Calculated properties

crystal & symmetry & system & functional & remark & result \\
\hline
Si2CN4 & Aea2 & Ag_C center & r²SCAN with HSE06 band edges & - & zero-phonon line energy E_ZPL for capture of an electron by the defect with charge 0 3.64 eV; structural relaxation energy after a defect of charge 0 captures an electron 1.45 eV; emission linewidth at 300 K for electron capture by the 0 charge state 0.74 eV \\
H2O2/NH3 oxidation of the Si-H bond in the SiGe cluster model SiH(GeH3)2-H, in water & - & stepwise oxidation mechanism, with 3 additional explicit waters, etchant as a preformed complex at 1 M & r²SCAN-D4/SMD//B3LYP-D4 & this method missed its lab check & Gibbs energy of activation at 25 °C taken as the largest increase from the reactants or any preceding minimum 66.6 kJ/mol; log10 of the pseudo-first-order Eyring rate constant per bond in s⁻¹ at 25 °C and 1 mol/L preassociated etchant 1.1 \\
reaction [Ni(CH2N5)2(H2O)4](aq) ⇌ [Ni(CH2N5)2(OH)(H2O)3]⁻(aq) + H⁺(aq) & - & ligand, in any protonation state: 5-aminotetrazolate & PBE0-D3(BJ)/SMD//B3LYP-D4 with 12 explicit outer waters & the same calculation in ωB97M-V/SMD missed its lab check; the method's mean absolute error on like measurements is 2.2 log units; a species may have a lower form & acid dissociation constant (pKa) at 25 °C 9.6 \\
monoclinic HfO2 & P21/c & Y on Hf's site next to interstitial H, net spin 1 μB at charge -1 and 0 μB at charge -2, in a metastable form at charge -2 & HSE06 & one charge is never the lowest (negative U); the pair isn't bound at some charges; one charge would lose its carrier to a band; such energies were too low in their lab check & E_abs for electron photoemission to the conduction band from q = -2 (vertical) 0.75 eV \\
m-ZrO2 & - & Ir_Zr center, charge +3, spin 2, about C1 symmetry, nucleus: Ir with 6 O at 1.86 to 2.00 Å, part of the defect and with the most spin & DD-PBE0 on HSE06 geometries & transition-metal guests' couplings missed their lab check; the orbital term is left out, and may be large; the isotropic part lacks core polarization & anisotropic ¹⁹³Ir hyperfine constant b (A∥ = a + 2b) 0.62 MHz \\
the reaction SiH3N(CH3)2* → SiH2N(CH3)2* + H* on Co/Si-terminated CoSi(100) precovered with 13.7 Si per nm² & - & 1.17 nm² cell & harmonic transition-state theory on r²SCAN+rVV10//rev-vdW-DF2 & the same calculation in rev-vdW-DF2 missed its lab check on clean surfaces' barriers; the slab's lower magnetic state isn't used; may be too fast, as any rise to the separated fragments isn't counted & base-10 logarithm of the forward reaction rate constant in s⁻¹ at 200 °C 5.0; base-10 logarithm of the forward reaction rate constant in s⁻¹ at 300 °C 6.3; base-10 logarithm of the forward reaction rate constant in s⁻¹ at 400 °C 7.2; log₁₀ of the surface reaction probability per collision from the gas phase at 300 °C -2.9 \\
bare Si0.5Ge0.5(100), with buckled dimers (p(2×2)) & - & Si atom (in SiH3; bonded to 3 H, and to Ge of the surface) of reacted Si2H6 (split into SiH3 (on Si) and SiH3 (on Ge)), coverage 0.82 per nm² & HSE06 ΔSCF on r²SCAN+rVV10 geometries & not checked against measurements; one random arrangement of the alloy; other products may be lower & Si 2p3/2 core-electron binding energy shift (ΔCEBE) relative to Si bound to 3 H and Si in an isolated Si2H6 molecule -1.49 eV \\
the gas-phase protolysis Mo(OH)2F4 + H2O → Mo(OH)3F3 + HF & - & - & ωB97X-D3(BJ) & - & internuclear separation of the reacting Mo–F bond in the first reactant 1.84 Å; BO_Mayer(Mo–F) of the reacting bond in reactant 1 0.94; q(Mo) (Hirshfeld, reactant 1) 1.09 e; reacting H-O bond distance in reactant 2 0.96 Å; MBO of the reacting H–O bond in reactant 2 1.00 \\
Al & Fm-3m & vacancy-assisted Si migration, Al-site substitutional–vacancy pair, vacancy also on the Al site & RPBE on r²SCAN geometries & the same calculation in r2SCAN missed its lab check on differences between solutes & E_a for diffusion, equilibrium c_v 1.03 eV; activation energy for diffusion with a frozen-in vacancy concentration 0.49 eV \\
TiC (titanium carbide) & Fm-3m & one O atom captured by the C monovacancy, O neighboring 6 Ti, incl. C vacancy formation, μ_O from H2O with H2 as product, μ_C from pure C & r²SCAN+rVV10 on rescaled r²SCAN geometries & not checked against measurements & solution energy without ZPE correction -2.12 eV; solution energy including r2SCAN zero-point energy -2.34 eV \\
non-crystalline In-Ga oxide of metal composition In:Ga = 2:1 & - & In atom (bonded to 5 O; to 6 O without the defect; 1.80 Å from the defect) at an O vacancy (charge +2; the missing O was bonded to 4 In; nearest metals In at 1.8 Å, In at 2.3 Å, In at 2.5 Å, In at 2.8 Å and Ga at 3.5 Å) & HSE06 on r²SCAN geometries & such values missed their lab check, which had only other elements; a learned potential made the glass; includes a lasting rearrangement of the glass & ¹¹⁵In C_Q 206 MHz \\
a-La2Si2O7 & - & reaction Si-O + CH3OH → Si-OCH3 + H-O of one molecule with one Si-O bond, at one 1.62 Å bond chosen for a low-energy saddle point, where the Si under attack has 4 O neighbours and the leaving O has 1 Si and 2 La, its other bonds lying at 85° and 125° to this one & rev-vdW-DF2 on r²SCAN+rVV10 geometries & barely checked against measurements; a learned potential made the glass; other bonds change too; probably about 0.2 eV too low, to judge by coupled cluster on molecules; the search is unsure in glasses with a metal; includes the molecule's move from another atom, where it may react more easily & activation energy relative to the molecule's lowest-energy state next to the bond 0.96 eV \\
Nb4N3 (niobium nitride) & I4/mmm & solute Ni atoms, Δμ_i ≤ 0 and vacancy E_f ≥ 0 as the only bounds on the rich limits, no limits from other compounds & PBEsol on r²SCAN geometries & not checked against measurements; this route is in doubt & activation energy for interstitial diffusion at equilibrium under Nb-rich conditions, referenced to the most stable site 3.70 eV; activation energy for interstitial diffusion at equilibrium under N-rich conditions, referenced to the most stable site 5.02 eV \\
HfZrO4 (hafnium zirconium oxide) & Pc & Co_Hf center, polar orthorhombic phase, Hf and Zr in alternate (001) planes, charge -3, spin 1, about C1 symmetry, nucleus: O with 1 Hf at 1.98 Å, 1 Zr at 2.04 Å and 1 Co at 2.09 Å, 2.09 Å from the atom with the most spin & PBEsol on HSE06 geometries & - & isotropic hyperfine parameter a for ¹⁷O -14.0 MHz; uniaxial hyperfine constant b of the oxygen-17 nucleus (A∥ = a + 2b) -2.62 MHz; ¹⁷O NQCC -2.01 MHz; local spin population from Voronoi analysis 0.024 electrons \\
4H-SiC(000-1):H (1 ML H on the top C layer) after substitution of 6.1 H nm⁻² by F & - & removal of one surface atom as SiF(g), 0.98 nm² surface cell & HSE06//r²SCAN+rVV10 & not checked against measurements; a rebuilt layer, which a real surface needn't reach; an upper bound; on the hexagonally stacked one of this polytype's two terraces & ΔE_rem (minimum over sites found, any ligands supplied by the surface) 8.75 eV \\
Cu substituting for Co at the coincidence interface of Si-terminated CoSi2(111) with bcc Ta(110) & - & substituting for Co 1.6 Å from the interface plane, one solute atom per 1.22 nm², matched at 5:8 surface cells, rotated by 24.7°, Ta strained by 0.5% and -1.5% & r²SCAN & not checked against measurements; an idealized interface, with no sites tried inside the Ta & segregation energy from substitutional solution in the CoSi2 bulk (negative when the solute is bound) 0.27 eV \\